PdSrP (I41md) was studied in PBEsol, where its atomic volume equals 21.0 Å³/atom.
Within r²SCAN, ordered CdSe0.5Te0.5 (R3m) is found to have an atomic volume of 32.0 Å³/atom.